DFT results

formula  symmetry  system  lab value  method  remark  result
tetragonal Nb4CoSi(211) surface  P4/mcc  -  -  BEEF-vdW, on RPBE's structures  -  ΔE_ads of H* (DFT, BEEF-vdW) -0.89 eV
cubic PoO2  Fm-3m  -  -  r2SCAN meta-GGA  -  bulk elastic modulus 185 GPa
monoclinic Sc4CN  P2/m  -  -  r2SCAN meta-GGA  67% if the elements aren't told apart  fractional area of the dominant set of symmetry-equivalent faces on the Wulff polyhedron 48 %
chalcopyrite LiInTe2  -  -  density 4.87 g/cm³ (tetragonal)  r2SCAN+rVV10  -  density ρ 4.79 g/cm³; E_hull (compound itself excluded from the hull) -31 meV per atom; cohesion energy 3.07 eV/atom
Sc2Ge  Pnma  (100) surface  -  r2SCAN meta-GGA  -  specific surface energy 1.46 J/m²
monoclinic HfTi2N3  C2/m  -  -  r2SCAN meta-GGA  -  magnetic moment 0.00 Bohr magnetons per atom
Al4Sb3As  I-42m  -  -  HSE06 hybrid DFT  -  theoretical E_gap 1.67 eV
Ho2MgTiO6  P21/c  -  -  r2SCAN meta-GGA  -  E_f -3.63 eV/atom